Calculated properties

With r2SCAN+rVV10, we obtain for In$_{3}$NpBr$_{7}$ (indium neptunium bromide) (Cm) an enthalpy of formation of -1.11 eV atom⁻¹.